Computed values

Calculations on Cl1 H2 In2 N1 S2 in Pmmn, orthorhombic with HSE06+D3 yield a calculated band gap of 2.31 eV.

With HSE06, we obtain for anti-Ruddlesden-Popper Sr4P2O a calculated least direct gap of 1.98 eV and a calculated band gap with spin-orbit coupling of 1.89 eV.